compound & symmetry & method & refractive index at long wavelengths & electronic permittivity & refractive index at 589 nm & birefringence at long wavelengths & birefringence at 589 nm & Abbe number \\
\hline
Sm5As2O10Cl & C2/m & r²SCAN shifted to the HSE06 gap & 2.00 & 3.98 & 2.04 & 0.076 & 0.082 & 34 \\